| Compound | System | Method | A_iso(¹³C) [MHz] | Axial component b of the carbon-13 hyperfine tensor (A∥ = a + 2b) [MHz] | N↑ − N↓ in the atom's Voronoi cell [electrons] |
|---|---|---|---|---|---|
| cubic diamond (C) | H(i)–Mg(C) complex, charge +1, spin 1, about C3v symmetry, nucleus: C with 4 C at 1.52 to 1.55 Å, 2.28 Å from the atom with the most spin, mean of 6 alike | PBEsol on HSE06 geometries | 11.3 | 2.63 | 0.039 |